{"compound": "diamond cubic Si", "space_group": "Fd-3m", "system": "Zn on Si's site, net spin 2 μB at charge 0 and 1 μB at charge -1", "method": "DFT (r2SCAN)", "remark": "the spin is unsure", "offset ΔQ of the potential energy curve minima for charge states 0 and -1 [amu^½ Å]": 0.91, "maximum atomic displacement between charge states 0 and -1 [Å]": 0.05}
{"compound": "gas-phase reaction ZrEt4 → ZrHEt3 + C2H4", "method": "ωB97M-V", "remark": "not checked against measurements; the saddle lies below the separated products", "ΔH‡_298K for a single step [kJ mol⁻¹]": 88.9, "ΔG‡ (298 K, 1 bar), one step [kJ mol⁻¹]": 111, "ΔG‡ (500 K, 1 bar), one step [kJ mol⁻¹]": 120, "ΔG‡ (700 K, 1 bar), one step [kJ mol⁻¹]": 127, "single-step entropy of the transition state relative to the reactants at 298 K and 1 bar [J/(mol K)]": -73}
{"compound": "atomic chlorine adsorbed on ruthenium (0001)", "method": "rev-vdW-DF2", "minimum adsorbate–surface Cl–Ru distance [Å]": 2.47}
{"compound": "TaP", "space_group": "I4_1md", "method": "DFT (r2SCAN)", "remark": "not checked against measurements", "bulk ballistic conductance per unit area along [1-10] at 300 K [×10¹⁵ S/m²]": 0.0540}